Calculated properties

crystal & symmetry & case & functional & result \\
\hline
CLu$_2$N$_2$O$_2$ & P6$_3$/mmc & with the lattice vectors of Y$_2$CN$_2$O$_2$ & PBEsol & wavenumber of the lowest-lying optical phonon at the Brillouin zone centre (negative if imaginary) 26.00 cm^-1; relative permittivity ε$_r$ (electronic contribution, averaged over directions) 4.160; directionally averaged long-wavelength refractive index 2.040; Δn (n$_e$ − n$_o$) 0.340 \\
OPScSe2Te & P1 & - & PBEsol & wavenumber of the lowest-lying optical phonon at the Brillouin zone centre (negative if imaginary) 61.40 cm^-1 \\